{"compound": "GaN", "system": "niobium incorporated on the gallium sublattice, charge +1, spin 1/2, about C1 symmetry, nucleus: Ga with 4 N at 1.93 to 1.96 Å, 3.28 Å from the atom with the most spin, the higher in isotropic coupling's size of 2 such", "method": "PBEsol on HSE06 geometries", "remark": "the isotropic part lacks core polarization", "⁶⁹Ga isotropic hyperfine coupling [MHz]": 138, "axial hyperfine coupling constant b of ⁶⁹Ga (with A∥ = a + 2b) [MHz]": 4.65}